{"formula": "CC(O)CHC(C)O_ads on rhodium (211)", "xc": "RPBE//rev-vdW-DF2", "remark": "the same calculation in rev-vdW-DF2 missed its lab check", "ΔE_f (vs. CH4(g), H2O(g), H2(g)) [eV]": 8.20}
{"formula": "B2H6 on amorphous Si3N4 bearing NH2 and NH at 4.3 and 4.3 per nm², respectively", "case": "adsorbed as the whole molecule, 0.86 per square nanometre", "xc": "RPBE-D3//r²SCAN+rVV10", "remark": "not checked against measurements; one small patch, and a learned potential made the glass; the surface is metastable, as it has a lower form; at best metastable, as a reacted form is lower in r2SCAN+rVV10", "E_ad (negative values indicate attraction to the surface) [eV]": -0.41}
{"formula": "gas-phase dissociation GeMe3(OAc)⁻ (in loosely held pieces) → GeMe2(OAc) + CH3⁻", "xc": "ωB97M-V//ωB97X-D3(BJ)", "remark": "not checked against measurements; the ion is at best metastable", "ΔE of dissociation at 0 K [eV]": 2.70}
{"formula": "the gas-phase dissociative ionization e⁻ + MgH(vinyl) → Mg(vinyl)⁺ + H + 2 e⁻", "xc": "PBE0-D3(BJ)//ωB97X-D3(BJ)", "remark": "not checked against measurements", "E_th (thermochemical, 0 K) [eV]": 9.55}
{"formula": "the reaction NH2* + O* → NH* + OH* on Cu(111)", "xc": "harmonic transition-state theory on rev-vdW-DF2", "remark": "this method missed its lab check on barriers", "log10 of the site-normalized forward rate constant in s⁻¹ at unit coverages, 200 °C": 6.7, "log10 of the site-normalized forward rate constant in s⁻¹ at unit coverages, 300 °C": 7.8, "log10 of the site-normalized forward rate constant in s⁻¹ at unit coverages, 400 °C": 8.5, "common logarithm of the rate constant of the back reaction in s⁻¹ per site, at 300 °C and unit coverages": 6.0}
{"formula": "lone molybdenum atom on a free-standing one-layer 1H-WS2 membrane with one vacant S column (two S atoms missing)", "xc": "RPBE on r²SCAN+rVV10 geometries", "remark": "the same calculation in r2SCAN+rVV10 missed its lab check", "binding energy at the most stable site, relative to the free atom (positive = bound) [eV]": 2.78, "energy at the penetration transition state, referenced to the free atom [eV]": 0.78, "energy relative to an adatom on the pristine sheet at its deepest site [eV]": -2.47, "energy of the penetration transition state referenced to the adatom on the pristine sheet [eV]": 1.09}
{"formula": "Pca2_1 Hf0.5Zr0.5O2 (111) slab in vacuum (5 cation layers)", "case": "1 HF adsorbed for every 45 Å² of each face, alternately stacked Hf and Zr planes, polar direction parallel to c", "xc": "r²SCAN+rVV10", "remark": "not checked against measurements", "film-center polar displacement along the bulk polar direction divided by the bulk polar displacement [%]": 73, "mid-film cation–anion polar displacement (in-plane magnitude) [Å]": 0.213, "polar displacement of cations relative to anions at the film center, toward the positive surface [Å]": 0.063}
{"formula": "Sr-doped, O-deficient tetragonal Hf0.5Zr0.5O2 (P42/nmc) with Sr on 6.25% of cation sites and compensating vacancies on 3.12% of O sites", "case": "cell and ions relaxed to zero stress, single Hf15Zr15Sr2O62 SQS cell", "xc": "DFT (PBEsol)", "remark": "the same calculation in r2SCAN+rVV10 missed its lab check; the tetragonal cell is distorted, and is tetragonal only on average", "mean static k value at fixed strain": 33.9, "ε_min^S (static, smallest principal value)": 28.5, "intermediate principal low-frequency dielectric constant at constant strain, ionic plus electronic": 33.4, "largest eigenvalue of the static dielectric tensor at fixed strain": 39.7}